Formula; Symmetry; Case; Method; Remark; Result
magnesium aluminate; Fd-3m; cleavage along the (100) plane, spinel-type structure, cleavage between layers 0.90 Å apart, outermost species O on one fracture surface and Mg on the opposite one; DFT (r2SCAN); may depend on the slab's thickness; maximum atomic moment m_max in the large-separation limit of rigid cleavage 0.24 μB
niobium arsenide; I4_1md; free-standing (100) slab, 0.69 nm thick,, thickness: 4 atomic layers, adsorbate: N (ordered, top side only), coverage: 2.4 atoms/nm²; DFT (r2SCAN); "magnetic here, unlike the bulk, perhaps spuriously; functionals differ widely on its moments"; "largest atomic moment, m_max 0.23 μB; minimum local magnetic moment (negative if antiparallel to the largest) -0.02 μB; summed site magnetic moments Σm_i per 17-atom cell 0.39 μB"
Ni2Si; Pnma; free-standing 0.47 nm diameter [100] nanowire, 8 atoms per repeat, as Ni5Si3; DFT (r2SCAN); "magnetic here, unlike the bulk, perhaps spuriously; functionals differ widely on its moments"; "largest atomic moment, m_max 0.72 μB; minimum local magnetic moment (negative if antiparallel to the largest) 0.03 μB; summed site magnetic moments Σm_i per 8-atom cell 2.78 μB"
Ru; P63/mmc; free-standing 0.68 nm thick (11-20) film, 5 atomic layers, with 5 F atoms/nm² adsorbed in an ordered layer on the top face; DFT (r2SCAN); "magnetic here, unlike the bulk, perhaps spuriously; functionals differ widely on its moments"; "largest atomic moment, m_max 1.04 μB; minimum local magnetic moment (negative if antiparallel to the largest) -0.94 μB; summed site magnetic moments Σm_i per 11-atom cell 0.23 μB"